adsorbate-free Pt(111), surface Pt atom (bonded to 9 Pt, and to Cl of the adsorbate; level with the adsorbate-free surface's top heavy atom; one of 6 alike) beside reacted Cl2 (split into 2 × Cl (on Pt)), 0.94 nm⁻² coverage / r2SCAN+rVV10 (remark: other products may be lower) / shortest bond length Pt-Pt: 2.68 Å / longest bond length Pt-Pt: 2.96 Å / bond length Pt-Cl (to the adsorbate): 2.46 Å